Computed values

CaF2 (Fm-3m), Na_Ca defect / PBE0 / transition level above valence band (+1/0) 1.07 eV / transition level above valence band (0/-1) 1.60 eV